First-principles data

Zr<sub>4</sub>CoNiBi<sub>2</sub> (Pm) / r²SCAN / formation energy: -0.38 eV per atom